DFT results

compound; space group; system; theory; remark; result
a-Si3N4 slab terminated by NH2 (4.3 nm⁻²) and NH (4.3 nm⁻²); -; "reaction [C11H19O2]* + HfCl4 → Cl* + [C11H19O2]HfCl3 at a full inhibitor layer of 2,2,6,6-tetramethyl-3,5-heptanedione (enol) (bound by Hthd + NH2* → C11H19O2* + NH3; 1.7 per nm²), 1.16 nm² supercell, gas pressure 10 Pa"; transition-state theory on rev-vdW-DF2//r²SCAN+rVV10; "not checked against measurements; from a constrained structure, not a true saddle; its edge-sharing tetrahedra may be unusually reactive; one patch of a glass that a learned potential made; the final products' energy is unknown; the slab has a lower form; with estimated vibrations"; "log10 of the net rate per site in s⁻¹ at 150 °C, ignoring competing reactions -36.1; log10 of the net rate per site in s⁻¹ at 250 °C, ignoring competing reactions -29.5; log10 of the net rate per site in s⁻¹ at 350 °C, ignoring competing reactions -25.1"
La+Ta co-substituted HfO2 with the tetragonal P42/nmc structure (cation-site fractions: 3.12% La, 3.12% Ta); -; fully relaxed Hf30LaTaO64 supercell, one special quasi-random structure; r²SCAN+rVV10; "this method missed its lab check; the tetragonal cell is distorted, and is tetragonal only on average; functionals disagree widely"; "mean static relative permittivity at constant strain 44.6; minimum principal value of the static relative permittivity tensor at fixed strain 19.4; middle principal static relative permittivity at fixed strain 51.3; ε_max^S (static, largest principal value) 63.3"
the reaction CH2CH* → CH2C* + H* on W(110); -; -; r²SCAN+rVV10//rev-vdW-DF2; not checked against measurements; reaction energy with each species adsorbed separately -0.31 eV
H interstitial near the amorphous Al2O3/amorphous In3GaZn2O8 interface; -; 3.2 Å from interface 1 in a-Al2O3, bonded to 1 O for q = +1 and to 3 Al for q = -1; HSE06; "one site in one model; this method missed its lab check"; one third of the trace of the 1H hyperfine tensor A, atom with the most spin, charge state 0 1344.5 MHz
clean (0001) surface of ruthenium; -; "reaction RuO4 → RuO3* + O* at a full inhibitor layer of iodoethane (bound by EtI → C2H4* + I* + ½ H2; 2.5 per nm²), less one molecule per cell,, in-plane cell area 1.57 nm²"; rev-vdW-DF2//r²SCAN+rVV10; not checked against measurements; "transition-state energy referenced to the reactants at infinite separation -4.81 eV; ΔETS = ETS(with inhibitor) − ETS(without inhibitor), best site on each surface -0.27 eV"
bare cubic TaN(100), distorted; -; "surface Ta atom (bonded to 5 N, and to C of the adsorbate; 0.6 Å below the adsorbate-free surface's top heavy atom; one of 3 alike) beside intact adsorbed aniline, coverage 0.65 per nm²"; r²SCAN ΔSCF on r²SCAN+rVV10 geometries; "its lab check passed, but had no case like this; the thin slab distorts; the surface is metastable, as it has a lower form; the slab is probably too thin, so it may be 0.4 eV off"; "Ta 4f7/2 binding energy shift relative to the substrate peak -0.12 eV; initial-state term of ΔEB(Ta 4f7/2) relative to the substrate line -0.23 eV; final-state (screening) contribution to the Ta 4f7/2 binding energy shift from the substrate line 0.11 eV"
Ge_Ga point defect in suspended monolayer GaTe; -; -; rev-vdW-DF2; not checked against measurements; formation energy when neutral (from diamond-structure Ge and solid Ga) 1.25 eV
clean (110) surface of molybdenum; -; "tricarbonyl(cycloheptatriene)molybdenum adsorbed on a full inhibitor layer of ethanol (bound by EtOH → C2H5O* + ½ H2; 5.9 per nm²), in-plane cell area 1.54 nm²"; r²SCAN+rVV10; "not checked against measurements; it binds more strongly between the inhibitors"; molecular ΔE_ads (negative for binding) -0.57 eV
the asymmetric 61° grain boundary (-5 5 -2)/(-1 1 1) in θ-CuAl2; -; -; GGA-PBEsol; "not checked against measurements; sensitive to the k-points"; EGB 0.24 J m-2
amorphous SiO2 surface with an OH density of 4.1 nm⁻²; -; "reaction O-H* + HfCp(NMe2)3 → O-Hf(C5H5)(NMe2)2* + HNMe2 (HfCp(NMe2)3 = (cyclopentadienyl)tris(dimethylamido)hafnium) at a full inhibitor layer of butylphosphonic acid (bound by BuPO3H2 + OH* → PC4H10O3* + H2O; 3.4 per nm²), 1.45 nm² supercell, gas pressure 10 Pa"; transition-state theory on r²SCAN+rVV10; "not checked against measurements; from a constrained structure, not a true saddle; one patch of a glass that a learned potential made; the slab has a lower form; the true top may be higher; with estimated vibrations"; "log10(ν / s⁻¹) of the reaction out of the adsorbed state at 250 °C 10.2; log10 k_fwd (k_fwd in s⁻¹, adsorbed reactant) at 250 °C -12.5"
Co(acac)2 adsorbed on Al/Co-terminated CoAl(110) precovered with 4.4 C2H5 per nm²; -; 1.6 nm² cell, acac: acetylacetonate; optB88-vdW//rev-vdW-DF2; "the same calculation in rev-vdW-DF2 missed its lab check on clean surfaces; it binds differently on the clean surface"; E_ads − E_ads(clean surface), positive if weaker 1.32 eV
free-standing ZrO2 slab (parent phase: monoclinic P21/c, orientation: (100), cation layers: 6); -; H2O coverage of 3 per 28 Å² on each side; one-shot HSE06 on r²SCAN+rVV10 orbitals and geometries; "not checked against measurements; some molecules are loosely bound and turn easily; sensitive to the arrangement of H; the k-mesh can miss a band edge"; "VBM depth below the mean vacuum level of the two faces 7.29 eV; electron affinity referenced to the mean vacuum level of the two surfaces 1.80 eV; calculated band gap (counting any surface states) 5.5 eV"
polar Pca2₁ Hf0.5Zr0.5O2 containing Sm on 18.8% of cation sites together with compensating O-site vacancies on 4.69% of O sites; -; fully relaxed Hf13Zr13Sm6O61 supercell, one special quasi-random structure; r²SCAN+rVV10; "the polar phase is strongly distorted; a more distorted form of the stress-free polar phase is lower"; "mean Bader charge on Sm atoms 2.20 e; mean Bader charge on Hf atoms 2.72 e; mean Bader charge on Zr atoms 2.67 e; mean Bader charge on O atoms -1.36 e"
zinc-blende Ge0.5Si0.5; -; point defect Ca_Ge; HSE06; "not converged with the cell's size; a charge may not be stable; unreliable, as a larger cell changes the relaxation energy greatly"; mean phonon energy Eph for capture of a hole by the -2 charge state 24 meV
the reaction Si(CH3)2(OC(CF3)(CHC(CF3)(O)))* → Si(CH3)(OC(CF3)(CHC(CF3)(O)))* + CH3* on Ir(111); -; -; rev-vdW-DF2; this method missed its lab check; activation barrier relative to the adsorbed reactant 0.38 eV
SiH3 on CsCl-type RuSi(110) with mixed Ru/Si termination; -; slab cell with a surface area of 0.97 nm²; rev-vdW-DF2; "not checked against measurements; the surface itself rearranges"; "mean formation energy per adsorbate at 7.2 per nm², against SiH4(g) and H2(g) -0.81 eV; mean formation energy per adsorbate at 8.2 per nm², against SiH4(g) and H2(g) -0.51 eV"
the gas-phase dissociative electron attachment e⁻ + IrF3Cl → IrF3⁻ + Cl; -; -; B2GP-PLYP-D3(BJ)//ωB97X-D3(BJ); "not checked against measurements; a ground state's spin is unsure"; thermochemical threshold Eth(0 K) -0.06 eV
La on Zr's site in a stack of monoclinic ZrO2(010) between TiN(001) electrodes with 5.5 more O per nm²; -; 2.8 Å from the electrode's outer plane at interface 1, at a site bonded to 7 O, 9.2×10¹³ per cm²; GGA-PBEsol; "one site in one model; includes a wider rearrangement of the stack; not checked against measurements"; defect formation energy at the Fermi energy of the electrode relative to double-hcp lanthanum and hcp zirconium 0.53 eV
amorphous In-Ga-Zn-O (In:Ga:Zn = 1:1:2); -; "Zn atom (bonded to 4 O; 3.49 Å from the defect) at an O vacancy holding two H (charge 0; as two H on metals; the missing O was bonded to 1 In and 3 Zn; nearest metals Zn at 1.8 Å, In at 2.1 Å, Zn at 2.1 Å, Zn at 2.6 Å and Zn at 3.5 Å)"; HSE06 on r²SCAN geometries; "such values missed their lab check; a learned potential made the glass"; ⁶⁷Zn C_Q -15.2 MHz
pristine copper (111) substrate; -; Si atom (bonded to 3 C and Cl) of intact adsorbed SiMe3Cl, surface concentration Γ = 1.14 nm⁻²; PBEsol ΔSCF on r²SCAN+rVV10 geometries; "its lab check passed, but had no case like this; the hole is probably overscreened in this small cell"; Si 2p3/2 core-level binding energy (CLBE, Fermi-level reference, aligned to one measured peak) 101.31 eV
gaseous NH2; -; name: amino radical; B2GP-PLYP-D3(BJ)//ωB97X-D3(BJ); not checked against measurements; "ionisation energy (vertical) 12.01 eV; VEA 0.63 eV; AEA 0.65 eV; vertical detachment energy of the anion 0.64 eV"
interstitial hydrogen in low-density amorphous InGaZnO4 (4.75 g/cm³); -; N = 168 atoms, sample 3; DD-PBE0; "a learned potential made the glass; not checked against measurements"; "+1/-1 charge-state transition level measured downward from the CBM (each charge at its preferred site, non-hydride configurations excluded at -1) 0.02 eV; EC − ε(+1/-1) with each charge state at its lowest-energy site 0.13 eV"
amorphous Ta2O5 with 4.7 OH per nm²; -; "tricarbonyl(trimethylenemethane)ruthenium adsorbed on a full inhibitor layer of ethanol (bound by EtOH + OH* → C2H5O* + H2O; 4.7 per nm²), 1.27 nm² cell"; r²SCAN+rVV10; "not checked against measurements; one patch of a glass that a learned potential made; the slab has a lower form"; molecular ΔE_ads (negative for binding) -0.52 eV
interstitial oxygen in amorphous indium gallium zinc oxide (In:Ga:Zn = 2:1:3); -; site geometry at q = 0: peroxide, O(1)–In 2.09, 2.19 Å, O(2)–In 2.20 Å, O(2)–Zn 2.24 Å; HISS; "a learned potential made the glass; not checked against measurements, and a related check on crystals missed; one site in one model"; "Ec − ε(0/2-) 1.30 eV; ε(0/2-) − Ev 1.86 eV"
amorphous In-Ga oxide (In:Ga = 2:1); -; "Ga atom (bonded to 5 O; to 6 O without the defect; 2.13 Å from the defect) at an O vacancy (charge +2; the missing O was bonded to 1 In and 2 Ga; nearest metals Ga at 2.1 Å, In at 2.4 Å, Ga at 2.6 Å, In at 3.3 Å and In at 3.3 Å)"; HSE06 on r²SCAN geometries; "such values missed their lab check; a learned potential made the glass"; ⁷¹Ga C_Q -17.8 MHz
gas-phase ion-pair formation e⁻ + AlPhCl2 → AlPhCl⁺ + Cl⁻ + e⁻; -; -; PBE0-D3(BJ)//ωB97X-D3(BJ); not checked against measurements; thermochemical threshold Eth(0 K) 8.34 eV
cubic Al2Y; Fd-3m; point defect Al_i; r²SCAN; not checked against measurements; "activation volume for migration 1.7 Å³; harmonic transition state theory (hTST) attempt frequency 3.4 THz; imaginary mode frequency at the transition state (absolute value) 1.0 THz"
interstitial F in amorphous In-Zn-O with an In/Zn atomic ratio of 1/1; -; site of a threefold-coordinated fluoride anion at charge -1, F bound to Zn at 2.06 Å and In at 2.40 and 2.46 Å, EF at the bottom of the conduction band, with respect to ½F2; HSE06 (relaxed in HSE06); "a learned potential made the glass; not checked against measurements; one site in one model"; defect formation energy, q = -1 -2.80 eV
gas-phase reaction AlH2(SMe) → AlH + MeSH; -; -; PBE0-D3(BJ); not checked against measurements; "reaction enthalpy ΔHr at T = 298 K 229.1 kJ/mol; reaction entropy at 298 K and 1 bar 133 J/(mol K)"
adlayer of RhCp on Rh(211); -; slab cell with a surface area of 1.78 nm²; optB88-vdW//rev-vdW-DF2; not checked against measurements; mean reaction energy per adsorbate for forming the adlayer from Rh(s), CH4(g) and H2(g), at 4.5 nm⁻² 4.78 eV
cleavage of a bond to H in BHN(C(CH3)(NCH3))(CH3)* forming BN(C(CH3)(NCH3))(CH3)* and H* on nickel (111); -; -; harmonic transition-state theory on optB88-vdW//rev-vdW-DF2; the same calculation in rev-vdW-DF2 missed its lab check on barriers; "log10 of the rate constant of the forward reaction in s⁻¹ at 200 °C 13.0; log10 of the rate constant of the forward reaction in s⁻¹ at 300 °C 13.1; log10 of the rate constant of the forward reaction in s⁻¹ at 400 °C 13.1; log10 of the reverse rate coefficient in s⁻¹ per surface site at 300 °C, for unit coverages of the reacting species 9.0"
an O vacancy near the interface of amorphous ZrO2 on amorphous SiO2; -; 2.7 Å into the amorphous ZrO2 from interface 1, total charge +1, reaction: H in the O vacancy → the vacancy + H on a nearby anion; r²SCAN + transition-state theory with a kT/h prefactor; "one path at one site in one model; not checked against measurements"; "base-10 logarithm of the zero-point-corrected forward rate in s⁻¹ at 125 °C -23.4; base-10 logarithm of the zero-point-corrected forward rate in s⁻¹ at 400 °C -8.4"